Computed values

Ga2AlAsSb2 (I-4m2) / PBEsol / cell volume per atom: 21 Å³/atom